Crystal  Case  Theory  Remark  Minimum Pt–Pt separation across the vacancy [Å]
Pt vacancy in a stack of amorphous HfO2 between Pt(111) electrodes  in the electrode's outer plane at interface 1, at a site bonded to 1 O + 9 Pt, 9.9×10¹³ per cm²  DFT (r2SCAN)  one site in one model  2.69